Simulation summary

Task: estimate the HSE06 on r2SCAN geometries result for an O atom (bonded to 2 In and 1 Ga; 2.56 Å from the defect) at an O vacancy holding one H (charge +1; as H on metal; the missing O was bonded to 2 In, 1 Ga and 1 Zn; nearest metals Ga at 2.1 Å, In at 2.2 Å, Zn at 2.3 Å, In at 2.9 Å and Ga at 3.5 Å) in amorphous In-Ga-Zn oxide (In:Ga:Zn = 2:3:1) (remark: such values missed their lab check; a learned potential made the glass).
Answer: ¹⁷O quadrupolar coupling constant C_Q -3.24 MHz

Task: estimate the r2SCAN result for an O atom (bonded to 3 Ga; 3.72 Å from the defect) at an O vacancy holding one H (charge +1; as H on metal; the missing O was bonded to 2 Ga and 1 Zn; nearest metals Zn at 1.9 Å, Ga at 2.0 Å, Ga at 3.1 Å, Zn at 3.3 Å and Zn at 3.5 Å) in gallium zinc oxide (amorphous, 1 Ga per 1 Zn) (remark: such values missed their lab check; a learned potential made the glass).
Answer: ¹⁷O quadrupolar coupling constant C_Q 4.58 MHz and ηQ 0.33